Computed values

AM05 run on orthorhombic IrPtCuAl [No. 47] finished: D(E) averaged from about 0.2 eV below to about 0.2 eV above EF = 0.413 states/eV per atom, ⟨vF⟩ = 4.124 10⁵ m/s